First-principles data

| compound | system | theory | remark | result |
|---|---|---|---|---|
| atomic C on the Ir(100) surface | 1.7 C atoms/nm², most stable site | rev-vdW-DF2 | the real surface reconstructs, unlike this one | Δr_max (host atoms) 0.09 Å; energy penalty for host lattice deformation 0.28 eV |
| H adatom on Cu(111) | 8 H* per cell, areal density 15.8 nm⁻², weakest-binding H at its minimum-energy site, other H* staying adsorbed | rev-vdW-DF2 | - | largest H-induced displacement of a host atom (all H atoms in the cell combined) 0.13 Å; H-induced host strain energy (supercell total for all H atoms) 0.17 eV |
| N/Rh(111) penetration TS | weakest-bound atom of a 10.6 atoms/nm² N adlayer (6 per supercell), between its preferred adsorption site and its preferred subsurface site in the top 2.15 Å, others still adsorbed | rev-vdW-DF2 | the saddle leads to a state with a displaced host atom | largest N-induced displacement of a host atom (all N atoms in the cell combined) 1.63 Å; N-induced host strain energy (supercell total for all N atoms) 3.58 eV |
| H(ads) on the (Ni,Si)-terminated (010) face of NiSi | axes b < a < c, 1.7 H atoms/nm², most stable site | rev-vdW-DF2 | - | Δr_max (host atoms) 0.09 Å; energy penalty for host lattice deformation 0.07 eV |
| atomic oxygen incorporated interstitially just below the Si-terminated (111) facet of C54 TiSi2 | axes a < b < c, the most weakly bound atom of an adsorbed layer of 10.3 O atoms/nm² (7 per cell), with the others left on the surface, most stable site 2.15 to 4.3 Å deep | rev-vdW-DF2 | the clean surface is partly reconstructed | largest O-induced displacement of a host atom (all O atoms in the cell combined) 1.05 Å; O-induced host strain energy (supercell total for all O atoms) 4.68 eV |